Computed values

| Compound | Symmetry | Case | Functional | Result |
|---|---|---|---|---|
| FeOCl·H2O | P21 | - | GGA-PBE | largest atomic moment 3.25 μB; magnetisation 0.00 T; lead of parallel spins over the best other order -430 meV per magnetic atom |
| La6MgInC2 | Fm-3m | - | r²SCAN+rVV10 | formation energy -0.28 eV per atom |
| Cs2NaIrF6 | Fm-3m | - | DD-r²SCANH with spin-orbit coupling | calculated band gap 7.16 eV |
| Ga2AlTe3 | C2/m | - | HSE06 | calculated band gap 1.93 eV |
| FeV2O6 | C2/c | - | r²SCAN+U | swelling on filling with Li -2.7 %; mean voltage on filling with Li 2.75 V; mean binding energy of Li in the voids 2.75 eV per atom; Li atoms taken up per formula unit 1; energy above rivals once filled with Li 48 meV per atom |
| Cs2SiF6 | P-3m1 | - | r²SCAN | density 4.00 g/cm³; energy above competing phases 7 meV/atom; cohesive energy 4.65 eV/atom |
| BeP2N4 | Fd-3m | - | HSE06 | calculated least direct gap 5.20 eV |
| CoNi8In5 | Amm2 | double counting: fixed, kelvin: 600 | PBEsol+DMFT at 600 K with a fixed double counting | magnetic ions' share of the states at the poorer edge of the gap by DMFT, taken as 0 if there is no gap or a wide band sets it 0.0 % |